DFT results

La4Cu2N (lanthanum copper nitride) (I4/mmm) / DFT (r2SCAN) / mean imaginary dielectric constant ε₂ due to interband transitions at wavelengths of 800 to 2500 nm 22
La10Ga5Br4 (lanthanum gallium bromide) (I4/mcm) / r²SCAN+rVV10 / mean imaginary dielectric constant ε₂ due to interband transitions at wavelengths of 800 to 2500 nm 27
LaNiGe3 (Cmmm) / DFT (r2SCAN) / mean imaginary dielectric constant ε₂ due to interband transitions at wavelengths of 800 to 2500 nm 30
Sc4Ni2AlGe4 (C2/m) / DFT (r2SCAN) / mean imaginary dielectric constant ε₂ due to interband transitions at wavelengths of 800 to 2500 nm 27
ScNiIrSi3 (I4/mmm) / DFT (r2SCAN) / mean imaginary dielectric constant ε₂ due to interband transitions at wavelengths of 800 to 2500 nm 30
Zr-Ga-Sn compound ZrGaSn (Cmcm) / DFT (r2SCAN) / mean imaginary dielectric constant ε₂ due to interband transitions at wavelengths of 800 to 2500 nm 21
Nb2C (Pbcn) / DFT (r2SCAN) / mean imaginary dielectric constant ε₂ due to interband transitions at wavelengths of 800 to 2500 nm 42
Hf-Pd-Cu compound HfPdCu2 (Pmmn) / DFT (r2SCAN) / mean imaginary dielectric constant ε₂ due to interband transitions at wavelengths of 800 to 2500 nm 28
HfZr2NiRh2In3 (Amm2) / DFT (r2SCAN) / mean imaginary dielectric constant ε₂ due to interband transitions at wavelengths of 800 to 2500 nm 26
HfSb (hafnium antimonide) (P6_3/mmc) / DFT (r2SCAN) / mean imaginary dielectric constant ε₂ due to interband transitions at wavelengths of 800 to 2500 nm 23
La4PdGe2 (lanthanum palladium germanide) (I-42d) / DFT (r2SCAN) / mean imaginary dielectric constant ε₂ due to interband transitions at wavelengths of 800 to 2500 nm 24
Ti5Ge2Sb2 (Cmce) / DFT (r2SCAN) / mean imaginary dielectric constant ε₂ due to interband transitions at wavelengths of 800 to 2500 nm 36
Nb4InSnC2 (niobium indium tin carbide) (P-6m2) / DFT (r2SCAN) / mean imaginary dielectric constant ε₂ due to interband transitions at wavelengths of 800 to 2500 nm 35
Hf-Zr-Bi compound Hf2ZrBi (P2_1/m) / DFT (r2SCAN) / mean imaginary dielectric constant ε₂ due to interband transitions at wavelengths of 800 to 2500 nm 30
Y-Zr-Al compound YZrAl2 (Pmmm) / DFT (r2SCAN) / mean imaginary dielectric constant ε₂ due to interband transitions at wavelengths of 800 to 2500 nm 31
V-Re compound V4Re (R-3m) / DFT (r2SCAN) / mean imaginary dielectric constant ε₂ due to interband transitions at wavelengths of 800 to 2500 nm 44